Formula	Space group	Case	Theory	Remark	Result
AsGa6PSb4	C2	-	PET-OMat-S (machine-learned potential)	-	isotropic aggregate VP 4.241 km s⁻¹; transverse wave speed cT in a polycrystalline solid 2.490 km s⁻¹; elastic Debye temperature θD 273.2 K
LaOSe2V	C2/m	Sn incorporated on the vanadium sublattice (12-fold site), substitution level 1/6	r2SCAN	-	DOS spin polarization near EF 84.51 %; net spin magnetization integrated over the cell 11.06 μ_B; highest spin magnetic moment among all atomic sites 2.171 μ_B
Mg2SiTe4	I-42m	As incorporated on the Te sublattice, substitution level 1/20	HSE03	-	calculated widest band gap in the vicinity of the Fermi level 1.190 eV; calculated HOMO-LUMO gap 1.190 eV; net spin magnetization integrated over the cell 1 μ_B; highest spin magnetic moment among all atomic sites 0.365 μ_B
Br4HgInPbTl	Cm	-	MS0	-	heat of formation -0.75 eV atom⁻¹
Rh3W	Pm-3m	-	HSE06	doubtful: it includes the strain energy of another functional's geometry	heat of formation -0.30 eV atom⁻¹
ordered BaSe1.5S0.5	P1	-	HSE06	doubtful: differences from other cells or methods may come from unequal k-meshes, smearings or other settings	calculated widest band gap in the vicinity of the Fermi level 1.689 eV; calculated HOMO-LUMO gap 1.689 eV
GeO4Sr2	P2_1/m	neutral F interstitial, 28-atom simulation cell	r2SCAN	-	greatest distance moved by any host atom 0.761 Å
4H-SZn	-	Re incorporated on the Zn sublattice (site 2 of 2), substitution level 1/16	r²SCAN+D3(BJ)-ATM	-	net spin magnetization integrated over the cell 0.943 μ_B; highest spin magnetic moment among all atomic sites 0.430 μ_B
Hf2Pt3S7Se3	Cm	nanosheet, 1 monolayer	r²SCAN+rVV10	-	conduction-band effective mass 0.51 mₑ
Mo4Se5Te3	Pm	neutral Se-on-Mo antisite (site 3 of 4), 24-atom cell, from the pure elements	r²SCAN+rVV10	-	formation energy 4.28 eV
SrHfV2O8	P-3m1	-	HISS	-	calculated widest band gap in the vicinity of the Fermi level 5.430 eV; calculated HOMO-LUMO gap 5.430 eV
CuInS2	-	(010) thin film, roughly 8 angstroms thick, using the ordered phase's crystallographic axes, outermost sulfur atoms replaced by oxygen	PBEsol	-	average nearest-neighbour interatomic distance 2.122 Å; thickness d from the bottommost to the topmost atom 5.793 Å; distance from a substituent to the closest unsubstituted atom of the slab 1.906 Å
Br6CsSbSr	P312	neutral missing Br atom, 27-atom simulation cell, with respect to the elemental phases	PBEsol	-	formation energy 2.60 eV
NiS2	-	(100) film, about 9 Å thick, with Te for the outermost S	HSE06	-	calculated band gap 0.00 eV
AgIn5S4Se4	P-42m	Al incorporated on the In sublattice (next to 2 S and 2 Se), substitution level 1/10	MS1	-	calculated widest band gap in the vicinity of the Fermi level 0.694 eV; calculated HOMO-LUMO gap 0.694 eV
NaCl-type HK	-	-	CHGNet 0.3.0 (machine-learned potential)	-	isotropic aggregate VP 5.139 km s⁻¹; transverse wave speed cT in a polycrystalline solid 2.549 km s⁻¹; elastic Debye temperature θD 295.8 K